DFT results

With r²SCAN+rVV10, we obtain for bis(ethylcyclopentadienyl)ruthenium adsorbed on a full inhibitor layer of bis(dimethylamino)dimethylsilane (bound by SiMe2(NMe2)2 → SiC6H17N2* + ½ H2; 0.7 per nm²) on clean Co(0001) surface (surface cell area 1.47 nm²) (remark: the inhibitors move aside, over an unknown barrier) a shortest distance from the molecule's C to the surface's Co of 2.05 Å, a shortest distance from the molecule's Ru to the surface's Co of 2.50 Å, a height of the precursor's Ru above the undisturbed layer's top heavy atom of -2.4 Å and a net Bader charge of the adsorbed molecule of -0.50 e.